Simulation summary

* tetragonal ordered PbS0.5Se0.5 (P4/nmm), (100) surface plane, 13.0-Å-thick slab: TASK ionisation energy 4.56 eV
* hexagonal SrRh6As4 (strontium rhodium arsenide) (P-6m2), Sb incorporated on the As sublattice (9-fold site), on 1 of 12 sublattice sites: r2SCAN+SOC (remark: doubtful: it includes the strain energy of another functional's geometry) substitutional energy 0.38 eV